Calculated properties

| Formula | Symmetry | System | Method | Remark | Electron effective mass [m0] |
|---|---|---|---|---|---|
| In5AlP6 | Pm, no. 6 | +2.25% biaxial strain in the (010) plane, other dimensions held | PBEsol | - | 0.06 |
| C6H16Ga2Cl4N2 | P-1, no. 2 | - | rVV10 | - | 1.82 |
| C6H14As4O4Te2 | P-1, no. 2 | - | HSE06+D3(BJ) | - | 1.02 |
| ZnMg5Se4Te2 | P3m1, no. 156 | - | HSE06 | - | 0.21 |
| BaHfSe3 | Amm2, no. 38 | - | TASK | - | 0.26 |
| KLaSSe | R3m | - | TASK | - | 0.79 |
| BaCa3Zn2N2As2 | Pm, no. 6 | - | PBEsol | - | 0.91 |
| Ge4RuP4 | P1 | -2.25% uniaxial strain along [100] | MS2 | - | 0.26 |
| Ba4Au2AsP | P2/m | - | r²SCAN | doubtful | 0.31 |
| C18H10S4 | P-1, no. 2 | - | r2SCAN+rVV10 | - | 2.16 |
| CO2 | Pbcn | - | r²SCAN | - | 0.72 |
| Mo2S3Te | - | free-standing 2D crystal | PBEsol | - | 0.60 |
| C8H6N2O2S4 | P-1, no. 2 | at 1.5 GPa | HSE06+D3(BJ) | - | 0.82 |
| ScInB2O6 | R-3, no. 148 | - | HSE06 | - | 0.66 |
| CH3Cl3Sn | Pnma, no. 62 | at 1 GPa | rVV10 | - | 0.65 |
| SnGeSTe | Pm, no. 6 | +3% uniaxial strain along [010] | vdW-DF-C09 | - | 0.23 |